DFT results

Compound & Case & Theory & Remark & ¹⁷O NMR quadrupolar coupling parameter C_Q [MHz] \\
\hline
amorphous InGaZnO$_{4}$ generated with a cooling rate of 270 K/ps & O atom (bonded to 2 In and 1 Zn; to 2 In and 2 Zn without the defect; 2.90 Å from the defect) at an O vacancy (charge +2; the missing O was bonded to 1 In, 1 Ga and 1 Zn; nearest metals Zn at 1.7 Å, In at 2.1 Å, Ga at 2.9 Å, Zn at 3.2 Å and Zn at 3.5 Å) & HSE06 on r2SCAN geometries & such values missed their lab check; a learned potential made the glass; includes a lasting rearrangement of the glass & 5.47 \\